DFT results

| crystal | symmetry | functional | remark | result |
|---|---|---|---|---|
| C6H6CdINO3 | P-1 | r2SCAN+rVV10 | - | electron density of states mass 7.0 m_e; effective density of conduction states at 300 K 4.7e+20 per cm³; distance to the next conduction band 0.10 eV; hole mass 9.6 m_e; hole density of states mass 11 m_e; effective density of valence states at 300 K 8.6e+20 per cm³ |
| tetragonal ordered Hf0.5Zr0.5Al3 | No. 107 | DFT (r2SCAN) | - | unscreened plasma energy of free electrons 4.56 eV; least unscreened plasma energy over polarisations 3.59 eV; lowest plasmon 16.54 eV; sunlight absorbed by an opaque piece 43 %; daylight through a 10 nm film 16 %; width of hyperbolic range 0.00 eV |
| hexagonal Zr4Ga3 | No. 191 | DFT (r2SCAN) | - | electrons per atom (filled shells, Zr 4d) 3.1; band centre from the Fermi level (filled shells, Zr 4d) -1.52 eV; electrons per atom (filled shells, Ga 4s) 1.0; band centre from the Fermi level (filled shells, Ga 4s) -6.75 eV; electrons per atom (filled shells, Ga 4p) 2.3; band centre from the Fermi level (filled shells, Ga 4p) -3.02 eV |
| MgWO4 | C2/c | DFT (r2SCAN) | elastically unstable | elastic constant (C46) -22.5 GPa |
| monoclinic Sc4CoBi | No. 15 | DFT (r2SCAN) | - | magnetisation 0.020 T; spin polarisation at Fermi level -29 % |
| tetragonal NaCd2AlSe4 | No. 121 | r2SCAN+rVV10 | - | computed band gap 1.87 eV |
| tetragonal Co4RuAl5 | No. 123 | DFT (r2SCAN) | - | computed band gap 0.00 eV |
| rhombohedral PbZrO3 | No. 167 | DFT (r2SCAN) | - | electron density of states mass 0.96 m_e; effective density of conduction states at 300 K 2.4e+19 per cm³; distance to the next conduction band 0.50 eV; hole mass 0.83 m_e; hole density of states mass 1.9 m_e; effective density of valence states at 300 K 6.4e+19 per cm³ |
| CuRhO2 | P63/mmc | DFT (r2SCAN) | - | elastic constant (C11) 237 GPa; elastic constant (C12) 110 GPa; elastic constant (C13) 159 GPa; elastic constant (C33) 428 GPa; elastic constant (C44) 26.6 GPa |
| monoclinic La6SiP2S3 | No. 12 | r2SCAN+rVV10 | - | nearest neighbours (La–P) 2.96 Å; nearest neighbours (La–Si) 2.99 Å; nearest neighbours (La–S) 3.00 Å |
| trigonal Sr2NiZn6 | No. 164 | DFT (r2SCAN) | - | absorption of a small sphere in water (400 to 700 nm) 17 μm²/μm³; absorption of a small sphere in water (700 to 1350 nm) 4.0 μm²/μm³ |
| WMoB2 | Pmc21 | DFT (r2SCAN) | - | mean interband ε2 from 800 to 2500 nm 51 |
| monoclinic La4As2PS | No. 10 | r2SCAN+rVV10 | - | energy of formation -2.02 eV/atom |
| triclinic Na2CuHgF8 | No. 2 | DFT (r2SCAN) | - | nearest neighbours (Cu–F) 1.76 Å; nearest neighbours (Hg–F) 2.05 Å; nearest neighbours (Na–F) 2.31 Å |
| SrPtGe2 | Cmcm | DFT (r2SCAN) | - | states at the Fermi level per eV per atom of its element (Sr 4d) 0.35; states at the Fermi level per eV per atom of its element (Pt 5d) 0.32; states at the Fermi level per eV per atom of its element (Ge 4s) 0.070; states at the Fermi level per eV per atom of its element (Ge 4p) 0.39 |
| Li2SnSiS4 | Cm | DFT (r2SCAN) | - | electrons per atom (filled shells, Sn 5s) 1.9; band centre from the valence band top (filled shells, Sn 5s) -5.20 eV; electrons per atom (filled shells, Sn 5p) 1.6; electrons per atom (filled shells, Si 3p) 2.2; electrons per atom (filled shells, S 3p) 4.8; band centre from the valence band top (filled shells, S 3p) -2.60 eV |
| triclinic C24H24FeN6O2S2 | No. 2 | r2SCAN+rVV10 | - | volume 9.7 Å³/atom |
| orthorhombic TlPuWO6 | No. 74 | r2SCAN+U | - | site moments (Pu) 2.75 μB |
| orthorhombic Sr2ZrO4 | No. 55 | DFT (r2SCAN) | - | elastic constant (C44) 74.7 GPa; elastic constant (C55) 44.5 GPa; elastic constant (C66) 68.7 GPa |
| hexagonal ZrNi3Ga2 | No. 194 | DFT (r2SCAN) | - | electrons per atom (filled shells, Ga 4p) 2.5; band centre from the Fermi level (filled shells, Ga 4p) -3.71 eV |
| tetragonal FeVAsO6 | No. 102 | r2SCAN+U | - | mean electron mass 7.10 m_e |
| Cs2PbTeSe | P21/m | r2SCAN+rVV10 shifted to the HSE06 gap | - | computed onset above band gap 0.28 eV; onset of direct absorption at 10 per μm 2.50 eV; direct absorption at 589 nm 7.0 per μm; efficiency of an ideal solar cell 0.5 μm thick by direct absorption 20.1 % |
| monoclinic Ir2PtGe4 | No. 12 | DFT (r2SCAN) | - | electrons per atom (filled shells, Ir 5d) 8.1; band centre from the Fermi level (filled shells, Ir 5d) -3.10 eV; electrons per atom (filled shells, Pt 5d) 8.9; band centre from the Fermi level (filled shells, Pt 5d) -4.42 eV; electrons per atom (filled shells, Ge 4s) 1.5; band centre from the Fermi level (filled shells, Ge 4s) -8.89 eV |
| tetragonal La5Zn2Ge | No. 140 | DFT (r2SCAN) | - | quadrupole coupling size (Ge) 21.5 MHz; highest NQR line (Ge) 3.59 MHz |